First-principles data

Crystal & Symmetry & System & Functional & Result & experimental value \\
\hline
SrCeV2O8 & I-4m2 & - & r2SCAN+U+rVV10 & shear modulus μ 37.8 GPa; Young's modulus 103 GPa & - \\
NbV2O7 & Pa-3, No. 205 & - & r2SCAN+U & magnetization M 0.10 Bohr magnetons per atom & - \\
BaNi2Ga5 & Immm & - & DFT-r2SCAN & mass per unit volume 6.89 g cm⁻³; decomposition energy (negative if stable) 29 meV per atom; E_coh per atom 3.65 eV atom⁻¹; DOS at the Fermi level 0.28 per eV per atom & - \\
Sr3Si2As4 & C2/c, No. 15 & carriers: electrons & a model fitted to full electron-phonon transport (PBEsol, on bands fitted to HSE06's) & maximum n-type power factor (direction-averaged, from a model fitted to full matrix elements) 6.8 μW/(cm K²) & - \\
FeTa2S6 & P-31m, No. 162 & - & DFT-r2SCAN & formation energy -0.90 eV atom⁻¹ & - \\
CaY6Si2S14 & P3, No. 143 & - & DFT-r2SCAN & bulk modulus B 73 GPa & - \\
Mn6Co5Ga & Cmmm & (100) surface & DFT-r2SCAN & E_vac − E_F 4.36 eV & - \\
Ce4Mn4O11 & Pm & - & r2SCAN+U & formation energy -2.94 eV atom⁻¹ & - \\
ZnInSbTe & R3m & - & r2SCAN+rVV10 & atomic volume 31.6 Å^3/atom & - \\
Sr2PdO3 & Immm, No. 71 & - & r2SCAN+rVV10 & mass per unit volume 6.13 g cm⁻³; decomposition energy (negative if stable) -39 meV per atom; E_coh per atom 5.14 eV atom⁻¹ & density = 6.06 g/cm³ (X-ray density, X-ray powder diffraction) \\
RbNaZrS3 & C2/c, No. 15 & - & r2SCAN+rVV10 & shear modulus μ 15 GPa; Young's modulus 38 GPa & - \\
Cs2PdAs2 & Cmcm & - & r2SCAN+rVV10 & formation energy -0.45 eV atom⁻¹ & - \\
Cu2ZrIn & Fm-3m, No. 225 & - & DFT-r2SCAN & magnetization M 0.00 Bohr magnetons per atom & - \\
ullmannite-type IrSbSe & P2_13, No. 198 & - & AMSET (on r2SCAN's bands) & electron drift mobility in the PV cell 58.0 cm²/(V s); hole drift mobility in the PV cell 190.5 cm²/(V s) & - \\
ordered Mg0.25Cd0.75Te & Amm2, No. 38 & - & G0W0 from r2SCAN & calculated difference between the direct and fundamental G0W0 band gaps without excitonic effects 0.00 eV & - \\
Fe4AlGe & P3m1, No. 156 & - & DFT-r2SCAN & atomic volume 12.1 Å^3/atom & - \\
CaGa & Cmcm, No. 63 & - & DFT-r2SCAN & atomic volume 25.7 Å^3/atom & - \\
K2MnS2 & Ibam, No. 72 & - & DFT-r2SCAN & mass per unit volume 2.46 g cm⁻³; decomposition energy (negative if stable) -41 meV per atom; E_coh per atom 3.52 eV atom⁻¹ & - \\
ZrPdSn & F-43m, No. 216 & - & DFT-HSE06 & formation energy -0.95 eV atom⁻¹ & - \\
LaCu4Ga & Cmmm, No. 65 & - & DFT-r2SCAN & magnetization M 0.00 Bohr magnetons per atom & - \\
dihafnium sulfide & P6_3/mmc, No. 194 & - & the RPA on formation and cohesion (on r2SCAN's orbitals) & RPA cohesive energy 6.27 eV atom⁻¹; E_f (RPA) -1.13 eV atom⁻¹ & - \\
FeNiSi & Pnma & - & DFT-r2SCAN & magnetization M 0.00 Bohr magnetons per atom & - \\
Th2N2Te & I4/mmm & - & DFT-HSE06 & calculated E_g (direct) 2.38 eV; calculated fundamental gap including spin–orbit effects 1.94 eV & - \\
Cd4TeSe3 & P-43m & - & r2SCAN+rVV10 & formation energy -0.66 eV atom⁻¹ & - \\